{"formula": "amorphous Ga-Zn oxide (Ga:Zn = 2:1)", "case": "O atom (neighbours Ga at 1.84 Å (which has 4 O), Ga at 1.87 Å (4 O), Ga at 2.05 Å (5 O), Zn at 2.37 Å (6 O)), defect-free, quenched sample 3, 1 eV broadening, energy scale calibrated to ZnO's measured peak", "xc": "r2SCAN with a full core hole", "remark": "such values missed their lab check; a learned potential made the glass", "O K-edge absorption onset at a cross section of 0.25 Mb [eV]": 533.00, "centroid energy of the O K-edge absorption spectrum between 528 and 548 eV [eV]": 538.70, "1st peak energy in O K-XANES (of 2 peaks) [eV]": 534.9, "O K-edge absorption peak energy (2nd of 2 peaks) [eV]": 539.9}
{"formula": "amorphous oxide of In and Ga in the atomic ratio 1:1", "case": "O atom (neighbours Ga at 2.00 Å (which has 4 O), In at 2.15 Å (5 O), In at 2.24 Å (6 O), In at 2.39 Å (6 O); 2.19 Å from the defect) at an O vacancy (charge +2; the missing O was bonded to 1 In and 3 Ga; nearest metals Ga at 2.2 Å, Ga at 2.3 Å, Ga at 2.3 Å, In at 2.7 Å and Ga at 3.0 Å), convolved with a 1 eV broadening function, energies calibrated on the observed peak of ZnO", "xc": "r2SCAN with a full core hole", "remark": "such values missed their lab check; a learned potential made the glass", "O K-edge absorption onset at a cross section of 0.25 Mb [eV]": 531.56, "centroid energy of the O K-edge absorption spectrum between 528 and 548 eV [eV]": 538.47, "1st peak energy in O K-XANES (of 3 peaks) [eV]": 532.9, "O K-edge absorption peak energy (2nd of 3 peaks) [eV]": 536.3, "O K-edge photoabsorption peak location (no. 3 of 3) [eV]": 540.2}
{"formula": "amorphous InGaZnO4 (cooled at 270 K/ps)", "case": "O atom (neighbours In at 2.05 Å (which has 5 O), Zn at 2.09 Å (5 O), In at 2.11 Å (5 O), In at 2.45 Å (6 O)), defect-free, quenched sample 6, 1 eV broadening, energy scale calibrated to ZnO's measured peak", "xc": "r2SCAN with half a core hole", "remark": "such values missed their lab check; a learned potential made the glass", "O K-edge absorption onset at a cross section of 0.25 Mb [eV]": 531.45, "centroid energy of the O K-edge absorption spectrum between 528 and 548 eV [eV]": 538.45, "1st peak energy in O K-XANES (of 3 peaks) [eV]": 532.7, "O K-edge absorption peak energy (2nd of 3 peaks) [eV]": 535.6, "O K-edge photoabsorption peak location (no. 3 of 3) [eV]": 539.8}
{"formula": "amorphous oxide of Ga and Zn in the atomic ratio 5:1", "case": "O atom (neighbours Ga at 1.84 Å (which has 4 O), Zn at 2.04 Å (3 O), Zn at 2.06 Å (4 O), Zn at 2.10 Å (5 O); 2.65 Å from the defect) at an O vacancy (charge 0; the missing O was bonded to 1 Ga and 2 Zn; nearest metals Ga at 1.5 Å, Zn at 1.6 Å, Zn at 2.5 Å, Ga at 3.2 Å and Ga at 3.5 Å), convolved with a 1 eV broadening function, energies calibrated on the observed peak of ZnO", "xc": "r2SCAN with half a core hole", "remark": "such values missed their lab check; a learned potential made the glass", "O K-edge absorption onset at a cross section of 0.25 Mb [eV]": 532.34, "centroid energy of the O K-edge absorption spectrum between 528 and 548 eV [eV]": 538.81, "1st peak energy in O K-XANES (of 4 peaks) [eV]": 535.0, "O K-edge absorption peak energy (2nd of 4 peaks) [eV]": 538.2, "O K-edge photoabsorption peak location (no. 3 of 4) [eV]": 541.3, "O K-edge XANES peak energy (peak 4 of 4) [eV]": 546.0}
{"formula": "amorphous In-Ga-Zn-O (In:Ga:Zn = 2:1:3)", "case": "O atom (neighbours Ga at 1.79 Å (which has 4 O), In at 2.15 Å (6 O), In at 2.16 Å (6 O); 3.67 Å from the defect) at an O vacancy (charge 0; the missing O was bonded to 1 In and 2 Zn; nearest metals In at 1.2 Å, Zn at 2.3 Å, Zn at 2.4 Å, In at 3.0 Å and Zn at 3.1 Å), convolved with a 1 eV broadening function, energies calibrated on the observed peak of ZnO", "xc": "LAK with a full core hole on r2SCAN geometries", "remark": "such values missed their lab check; a learned potential made the glass; includes a lasting rearrangement of the glass", "O K-edge absorption onset at a cross section of 0.25 Mb [eV]": 531.86, "centroid energy of the O K-edge absorption spectrum between 528 and 548 eV [eV]": 538.15, "1st peak energy in O K-XANES (of 3 peaks) [eV]": 534.0, "O K-edge absorption peak energy (2nd of 3 peaks) [eV]": 537.4, "O K-edge photoabsorption peak location (no. 3 of 3) [eV]": 539.2}
{"formula": "amorphous Ga-Zn oxide (Ga:Zn = 1:2)", "case": "O atom (of a hydroxyl; neighbours Ga at 1.88 Å (which has 4 O), Zn at 1.98 Å (4 O); H at 1.037 Å; 1.04 Å from the defect) at interstitial H (charge +1; as a hydroxyl; nearest metals Ga at 2.3 Å, Zn at 2.4 Å, Ga at 2.4 Å, Ga at 2.6 Å and Zn at 2.7 Å), 1 eV broadening, energy scale calibrated to ZnO's measured peak", "xc": "LAK with a full core hole on r2SCAN geometries", "remark": "such values missed their lab check; a learned potential made the glass", "O K-edge absorption onset at a cross section of 0.25 Mb [eV]": 533.59, "centroid energy of the O K-edge absorption spectrum between 528 and 548 eV [eV]": 539.63, "1st peak energy in O K-XANES (of 3 peaks) [eV]": 535.9, "O K-edge absorption peak energy (2nd of 3 peaks) [eV]": 539.8, "O K-edge photoabsorption peak location (no. 3 of 3) [eV]": 545.3}
{"formula": "amorphous In-Ga-Zn-O (In:Ga:Zn = 1:2:1)", "case": "O atom (neighbours Ga at 1.85 Å (which has 4 O), Ga at 1.90 Å (5 O), Ga at 2.05 Å (5 O)), defect-free quenched configuration #8, spectral broadening 1 eV, measured ZnO peak used as the energy calibration standard", "xc": "r2SCAN with a full core hole", "remark": "such values missed their lab check; a learned potential made the glass", "O K-edge absorption onset at a cross section of 0.25 Mb [eV]": 532.37, "centroid energy of the O K-edge absorption spectrum between 528 and 548 eV [eV]": 538.71, "1st peak energy in O K-XANES (of 3 peaks) [eV]": 534.7, "O K-edge absorption peak energy (2nd of 3 peaks) [eV]": 539.0, "O K-edge photoabsorption peak location (no. 3 of 3) [eV]": 542.5}
{"formula": "amorphous In-Ga-Zn oxide (In:Ga:Zn = 1:4:1)", "case": "random O atom, defect-free", "xc": "LAK with a full core hole on r2SCAN geometries", "remark": "such values missed their lab check; a learned potential made the glass", "site-averaged oxygen K-edge X-ray absorption onset for the 3 atoms bound to 3 gallium and 1 zinc (taken at 0.25 Mb after 1 eV broadening and calibration to the experimental peak of ZnO) [eV]": 532.73, "site-averaged oxygen K-edge X-ray absorption onset for the 15 atoms bound to 1 indium and 2 gallium (taken at 0.25 Mb after 1 eV broadening and calibration to the experimental peak of ZnO) [eV]": 532.29, "3-site average of the K-shell photoabsorption threshold Eth of O in a coordination environment of 1 In, 2 Ga and 1 Zn (0.25 Mb crossing, 1 eV smearing, calibrated to the experimental ZnO peak position) [eV]": 532.72, "4-site average of the K-shell photoabsorption threshold Eth of O in a coordination environment of 1 In, 1 Ga and 1 Zn (0.25 Mb crossing, 1 eV smearing, calibrated to the experimental ZnO peak position) [eV]": 531.89, "center of gravity of the O K-edge absorption from 528 to 548 eV (mean of 64 sites, 1 eV broadening, energy scale calibrated to the measured ZnO peak) [eV]": 538.69, "normalized first moment of the O K-edge XAS over 528–548 eV (1 eV broadening, energy axis aligned to the experimental ZnO peak, lowest of 64 sites) [eV]": 538.10}
{"formula": "amorphous oxide of In and Ga in the atomic ratio 3:1", "case": "O atom (neighbours In at 2.17 Å (which has 5 O), In at 2.19 Å (5 O), In at 2.26 Å (4 O), In at 2.32 Å (5 O); 2.41 Å from the defect) at an O vacancy (charge 0; the missing O was bonded to 3 In; nearest metals In at 1.6 Å, In at 1.8 Å, In at 2.3 Å, Ga at 3.6 Å and In at 3.8 Å), convolved with a 1 eV broadening function, energies calibrated on the observed peak of ZnO", "xc": "LAK with a full core hole on r2SCAN geometries", "remark": "such values missed their lab check; a learned potential made the glass", "O K-edge absorption onset at a cross section of 0.25 Mb [eV]": 531.06, "centroid energy of the O K-edge absorption spectrum between 528 and 548 eV [eV]": 537.84, "1st peak energy in O K-XANES (of 5 peaks) [eV]": 532.6, "O K-edge absorption peak energy (2nd of 5 peaks) [eV]": 535.2, "O K-edge photoabsorption peak location (no. 3 of 5) [eV]": 538.8, "O K-edge XANES peak energy (peak 4 of 5) [eV]": 543.7}
{"formula": "amorphous In-Ga-Zn-O (In:Ga:Zn = 4:2:3)", "case": "O atom (of a hydroxyl; neighbours In at 2.13 Å (which has 5 O), Zn at 2.16 Å (4 O), In at 2.22 Å (5 O); H at 0.976 Å; 0.98 Å from the defect) at interstitial H (charge +1; as a hydroxyl; nearest metals In at 2.6 Å, In at 2.7 Å, Zn at 2.9 Å, In at 3.2 Å and In at 3.3 Å), convolved with a 1 eV broadening function, energies calibrated on the observed peak of ZnO", "xc": "LAK with a full core hole on r2SCAN geometries", "remark": "such values missed their lab check; a learned potential made the glass", "O K-edge absorption onset at a cross section of 0.25 Mb [eV]": 533.45, "centroid energy of the O K-edge absorption spectrum between 528 and 548 eV [eV]": 539.43, "1st peak energy in O K-XANES (of 3 peaks) [eV]": 535.4, "O K-edge absorption peak energy (2nd of 3 peaks) [eV]": 538.4, "O K-edge photoabsorption peak location (no. 3 of 3) [eV]": 544.3}
{"formula": "amorphous oxide of In and Ga in the atomic ratio 1:2", "case": "O atom (neighbours Ga at 1.81 Å (which has 4 O), In at 2.05 Å (5 O), In at 2.22 Å (7 O)), defect-free quenched configuration #6, spectral broadening 1 eV, measured ZnO peak used as the energy calibration standard", "xc": "r2SCAN with half a core hole", "remark": "such values missed their lab check; a learned potential made the glass", "O K-edge absorption onset at a cross section of 0.25 Mb [eV]": 531.52, "centroid energy of the O K-edge absorption spectrum between 528 and 548 eV [eV]": 539.01, "1st peak energy in O K-XANES (of 4 peaks) [eV]": 533.6, "O K-edge absorption peak energy (2nd of 4 peaks) [eV]": 535.7, "O K-edge photoabsorption peak location (no. 3 of 4) [eV]": 539.7, "O K-edge XANES peak energy (peak 4 of 4) [eV]": 546.6}
{"formula": "amorphous In-Ga-Zn oxide (In:Ga:Zn = 10:1:1)", "case": "O atom (neighbours In at 2.02 Å (which has 5 O), In at 2.08 Å (5 O), In at 2.12 Å (6 O)), defect-free, quenched sample 7, 1 eV broadening, energy scale calibrated to ZnO's measured peak", "xc": "r2SCAN with a full core hole", "remark": "such values missed their lab check; a learned potential made the glass", "O K-edge absorption onset at a cross section of 0.25 Mb [eV]": 531.29, "centroid energy of the O K-edge absorption spectrum between 528 and 548 eV [eV]": 538.22, "1st peak energy in O K-XANES (of 3 peaks) [eV]": 533.7, "O K-edge absorption peak energy (2nd of 3 peaks) [eV]": 536.4, "O K-edge photoabsorption peak location (no. 3 of 3) [eV]": 538.8}